Simulation summary

When cubic Rb₃SbCl₆ in Fm-3m is calculated with r2SCAN+rVV10, calibrated, the δ_IS(¹²¹Sb) is -11.09 mm/s.